DFT results

CoRuIr₂O₈ (Cmmm) | r²SCAN+U | largest spin moment within a sphere 2.41 μB
Ni₉PdAl₂ (P4/mmm) | r2SCAN | field gradient Vzz (Pd) -1.46 ×10²¹ V/m² | field gradient's asymmetry (Pd) 0.00 | quadrupole coupling size (Pd) 23.2 MHz | highest NQR line (Pd) 6.97 MHz | field gradient Vzz (Al) -0.14 ×10²¹ V/m² | field gradient's asymmetry (Al) 0.00
PdPtAuB (R3m) | r2SCAN | states at the Fermi level per eV per atom of its element (Pd 4d) 0.22 | states at the Fermi level per eV per atom of its element (Pt 5d) 0.13 | states at the Fermi level per eV per atom of its element (Au 5d) 0.088 | states at the Fermi level per eV per atom of its element (B 2p) 0.24
Zr₈Co₂IrCu (C222) | r2SCAN | states at the Fermi level 1.01 per eV per atom
CuPdCl₄ (P1̄) | r²SCAN+rVV10 | volume 22.1 Å³/atom
Hf3NiCu2Zn3 (P-62m) | r2SCAN | interband ε2 (0.5 eV) 64 | interband ε2 (0.75 eV) 42 | interband ε2 (1 eV) 23 | interband ε2 (1.25 eV) 16 | interband ε2 (1.5 eV) 21 | interband ε2 (2 eV) 25
C₅H₄CaN₂O₅ (P2₁/c) | r²SCAN+rVV10 | mean Bader charge (Ca) 1.68 e | mean Bader charge (C) 1.09 e | mean Bader charge (O) -1.29 e | mean Bader charge (N) -1.35 e | mean Bader charge (H) 0.50 e
Mo₂Ir₂PtB₅ (Imm2) | r2SCAN (remark: metallic, and in good metals electrons carry most of the heat) | bulk over shear modulus 1.89 | longitudinal sound speed 6.28 km/s | transverse sound speed 3.50 km/s | mean sound speed 3.89 km/s | Debye temperature 525 K | minimum lattice thermal conductivity 1.5 W/(m K)